Calculated properties

Within DFT-LDA, C1 Mg3 Te1 (No. 221) is found to have an atomic volume of 17.2 Å³ per atom.